Simulation summary

r²SCAN+rVV10//rev-vdW-DF2 predicts that the reaction AlI* → Al* + I* on Al-terminated Al3Ta(110) precovered with 17.2 Al per nm² (1.4 nm² cell) (remark: the same calculation in rev-vdW-DF2 missed its lab check on clean surfaces' barriers; the surface itself rearranges; the clean surface's value is doubtful) has a transition-state destabilisation relative to the clean surface, both energies referenced to the gas (positive = less stable) of 0.47 eV.
HSE06 hybrid DFT gives cobalt replacing tin in rutile stannic oxide (net spin 2 μB at charge +1 and 1 μB at charge 0) (remark: the spin is unsure; such energies were too low in their lab check) a vertical emission energy for radiative electron capture at charge state +1 of 2.15 eV and a vertical photoionisation energy for hole release from charge state +1 of 0.71 eV.
RPBE on r²SCAN geometries predicts that Sb_Ni in a-Ni50Ta50 (mean over sites) (remark: not checked against measurements; a learned potential made the glass; only 2 sites gave a value) has a substitutional energy with respect to bulk antimony and bulk nickel of 1.06 eV.
HSE06 hybrid DFT predicts that tin replacing hafnium adjacent to carbon replacing oxygen in monoclinic hafnium dioxide (P21/c, monoclinic) (charge -1, spin 1/2, on the O site with 4 Hf at a mean 2.20 Å, about C1 symmetry, nucleus: Hf with 6 O at 2.06 to 2.27 Å and 1 C at 2.28 Å, 2.28 Å from the atom with the most spin) (remark: this charge is never the stable one; the isotropic part lacks core polarization) has a ¹⁷⁷Hf Fermi contact hyperfine interaction of -13.2 MHz and a ¹⁷⁷Hf anisotropic hyperfine parameter b (A∥ = a + 2b) of -0.61 MHz.
DFT (PBEsol) predicts that Ni36Al54N10 as a non-crystalline solid (melt-quenched) (remark: a learned potential made the glass) has a DOS(EF) of 0.33 states/(eV atom).
HSE06 hybrid DFT gives interstitial nitrogen adjacent to boron replacing aluminum in wurtzite aluminum nitride (charge 0, spin 1/2, about Cs symmetry, nucleus: B with 4 N at 1.51 to 1.64 Å, part of the defect, 1.51 Å from the atom with the most spin) an e²qQ/h for ¹¹B of -0.46 MHz, an electric field gradient asymmetry parameter of 0.27, a N↑ − N↓ in the atom's Voronoi cell of -0.002 electrons, an atomic s spin population ρs (PAW sphere) of -0.004 electrons and a spin-up minus spin-down p occupation in the atom's PAW sphere of -0.013 electrons.
HSE06 hybrid DFT gives an oxygen monovacancy adjacent to nitrogen replacing oxygen in θ-aluminium oxide (in the lowest form on its migration path) (remark: a rival form or path lies close; not checked against measurements) a minimum eigenvalue of the elastic dipole tensor P(q = -1), electron chemical potential at the VBM (positive for a defect that expands the host) of -2.1 eV, a middle eigenvalue of the elastic dipole tensor, charge state -1, EF at the valence band maximum (positive for lattice expansion) of 2.0 eV and an elastic dipole tensor, max. principal value (q = -1, EF at VBM, > 0 for expansion) of 5.3 eV.
ωB97M-V//ωB97X-D3(BJ) gives the homogeneous gas reaction Al(CH3)2Cl + NH2 → Al(CH2)(CH3)Cl + NH3 (abstraction route) (remark: this method missed its lab check on activation energies; the saddle lies below the separated products) a doublet TS enthalpy relative to isolated reactants (T = 298 K) of -33.4 kJ mol⁻¹.
ωB97X-D3(BJ) gives the transition state of the gas-phase silylation Hf(N(CH3)2)3Cp + SiH4 → Hf(N(CH3)2)3(SiH3) + CpH (singlet path) an imaginary frequency magnitude of 325 cm⁻¹, an internuclear distance R(Hf–H) of the additional bond between the two reactant fragments of 2.24 Å, a Mayer bond order of the additional Hf–H bond between the two reactants of 0.15 and a Hirshfeld group charge Q of the atoms originating from the first reactant of 0.25 e.
HSE06 hybrid DFT gives iridium replacing boron in boron nitride (F-43m, cubic) an emission linewidth at 300 K for electron capture by the +1 charge state of 0.59 eV.
rev-vdW-DF2 predicts that an ordered monolayer of the carboxylic acid C13H26O2 (R-COOH → RCOO* + ½ H2, R = dodecyl) on clean β-Mo2N (001) surface (5.54 molecules per nm², 1 per cell) (remark: not checked against measurements; r2SCAN+rVV10's magnetism here may be an artefact) has a bare-surface work function Φ0 of 4.14 eV.
DFT (PBEsol) gives the band of the antisymmetric Mo-C stretch of C bonded to Mo and O (3 modes per cell) at the reacting site after the step Mo(CO)6 → Mo(CO)5* + CO on β-Si3N4(0001) with 6.0 NH2/nm² and 6.0 NH/nm² (1.5 nm² cell) (remark: such values missed their lab check in r2SCAN+rVV10; the product may have lower forms; less sure, as it couples to atoms that were held) an ω_harm (intensity-weighted mean) of 408 cm⁻¹.
transition-state theory on HSE06-D3(BJ)//r²SCAN+rVV10 predicts that the reaction H(g) + Cl* → HCl(g) (abstraction by a radical) at a surface Sn atom next to Ge on Cl-terminated Ge(001)-(2×1) (2.56 nm² cell) (remark: r2SCAN+rVV10 missed its lab check on barriers) has a log rate (base 10, s⁻¹ per free site) with the gas at 1 Torr as the initial state, at 300 °C of 5.5.
harmonic transition-state theory on rev-vdW-DF2 gives bond scission Si3H8* → SiH3SiH2SiH2* + H* on Ni/Si-terminated NiSi(111) bearing 1.9 coadsorbed dimethylaminopropoxide (dmap) per nm² (1.54 nm² cell, dmap: 1-dimethylamino-2-propoxide) (remark: this method missed its lab check on clean surfaces' barriers; the layer has a lower arrangement that the search missed; getting through the layer probably has a higher barrier; no saddle, as the path falls straight to the products) a log10 γ (reaction probability per gas-phase collision with the surface, no blocking by the layer, 300 °C) of -0.5.
r²SCAN with semicore states gives an O atom (bonded to 1 In and 3 Zn at 1.90 to 2.32 Å) in amorphous InGaZnO_x (In/Ga/Zn molar ratio 5/1/6) (defect-free, quenched sample 5) (remark: such values missed their lab check; a learned potential made the glass) a nuclear quadrupole coupling constant C_Q of ¹⁷O of -2.04 MHz.
HSE06 hybrid DFT predicts that a platinum interstitial in ordered Ge0.25Si0.75 (P-4m2, tetragonal) (an ordered alloy) has a shortest Pt–Si bond length, q = 0 of 2.35 Å.
PBE0-D3(BJ)/SMD//B3LYP-D4 gives the aqueous cleavage of the Si-Ge bond of SiH2(GeH3)-GeH3 (a cluster model of SiGe) by HF with H3O⁺ (3 further explicit waters, etchant at 1 mol/L, its parts already together, associative path) (remark: this method missed its lab check; ωB97M-V's barriers for Ge and SiGe are far above those from measured etch rates) a Δ‡G at 25 °C (greatest increase from the reactants or any preceding local minimum) of 140.5 kJ mol⁻¹ and a log10 k (Eyring, per bond, k in s⁻¹, 25 °C, 1 M preassociated etchant) of -11.8.
dielectric-dependent r²SCAN hybrid on r²SCAN geometries predicts that P on S's site at the perfect screw dislocation in ZnS (F-43m) (Burgers vector 1/2⟨110⟩, line along ⟨110⟩, core structure: shuffle set, in the middle of a six-membered ring, one defect per 15.2 Å of line) (remark: the same calculation in r2SCAN missed its lab check in Si) has an Eb to the dislocation (q = -1, Eb > 0 attractive) of 0.15 eV.
DD-PBE0 on r²SCAN geometries gives an extra Na atom in amorphous Ga2O3 (charge +1, mean over cells) (remark: not checked against measurements; a learned potential made the glass) a migration barrier over 10 Å from the lowest-energy site of 2.43 eV.
DFT (PBEsol) gives Zr-site W at an ⟨a⟩ edge dislocation of the prismatic slip system in zirconium (P63/mmc, hexagonal) (Burgers vector 1/3⟨11-20⟩, line along [0001], glide plane (1-100), one defect per 10.2 Å of line) a shortest interatomic distance to W in the bulk crystal of 3.07 Å and a Lowdin charge of W, bulk of 0.14 e.
r²SCAN with semicore states predicts that an O atom (bonded to 2 In and 1 Zn at 1.93 to 2.11 Å) in amorphous InGaZnO_x (In/Ga/Zn molar ratio 2/1/2) (defect-free, quenched sample 6) (remark: such values missed their lab check; a learned potential made the glass) has a nuclear quadrupole coupling constant C_Q of ¹⁷O of 6.02 MHz.
ωB97M-V//ωB97X-D3(BJ) gives gaseous Fe(C6H6)(C4H6) (name: (benzene)(butadiene)iron) a Fe 3d character of the vertically ionized orbital of 72 %, a C 2p character of the vertically ionized orbital of 23 % and a root-mean-square orbital radius r_rms of the electron removed by vertical ionization of 1.4 Å.
binary-encounter-Bethe (BEB) theory on G0W0 levels//ωB97X-D3(BJ) gives gaseous Nb(NH2)5 (name: pentaamidoniobium) (remark: not checked against measurements) an electron-impact total ionization cross section (TICS) at 70 eV of 21.1 Å², an electron-impact total ionization cross section (TICS) at 100 eV of 20.5 Å², an electron-impact total ionization cross section (TICS) at 200 eV of 16.3 Å², an electron-impact total ionization cross section (TICS) at 500 eV of 9.61 Å² and an electron-impact total ionization cross section (TICS) at 1000 eV of 5.83 Å².
LAK on r²SCAN geometries gives a Zn atom (bonded to 4 O; 3.13 Å from the defect) at an O vacancy holding one H (charge +1; as H on metal; the missing O was bonded to 2 Ga and 1 Zn; nearest metals Ga at 1.8 Å, Ga at 1.8 Å, Zn at 2.6 Å, Zn at 3.2 Å and Ga at 3.4 Å) in amorphous InGaZnO_x (In/Ga/Zn molar ratio 1/3/6) (remark: such values missed their lab check; a learned potential made the glass) a nuclear quadrupole coupling constant C_Q of ⁶⁷Zn of -27.7 MHz.